First-principles data

rhombohedral Co-Al compound CoAl (No. 166), -0.5% biaxial strain in the (0001) plane by MEAM (force field) -> strain energy Es 0.288 meV atom⁻¹, mean in-plane normal stress in the tension-positive convention -0.692 GPa
triclinic sodium copper palladium fluoride Na4CuPdF8 (No. 2), +1.6% biaxial strain in the (100) plane by r²SCAN+rVV10 -> computed band-gap energy 1.08 eV
rhombohedral B2AlGaO6 (No. 148), at 15 GPa by DFT-PBE -> harmonic average of the effective mass of holes over crystal directions 1.374 m₀
La5Si5I3 (C2/m), -3% biaxial strain in the (001) plane by PET-OMat-S (machine-learned potential) -> V/N 28.5 Å³ per atom